Br1 I2 Nb1 O1 [No. 5], neutral bromine vacancy, 30-atom supercell | r2SCAN+D3(BJ) (remark: doubtful: differences from other cells or methods may come from unequal k-meshes, smearings or other settings) | largest spin moment on one atom: 0.274 μB
Mn6IrCo [P-6m2], neutral Mn vacancy (site 2 of 2), 24-atom cell, from the pure elements | PET-OMat-S (machine-learned potential) | defect formation energy: 2.54 eV